the gas-phase protolysis NbH3Cp2 + N2H4 → NbH2(NH2NH)Cp2 + H2 was studied in ωB97X-D3(BJ), where its d(Nb-H) for the reacting bond of reactant 1 equals 1.74 Å, its MBO(Nb–H) for the reacting bond in the first reactant equals 0.85, its Nb partial charge in the first reactant (Hirshfeld scheme) equals 0.41 e, its bond distance d(H–N) (reactant 2, reacting bond) equals 1.02 Å and its Mayer's bond order for the reacting hydrogen-nitrogen bond in the second-listed reactant equals 0.99.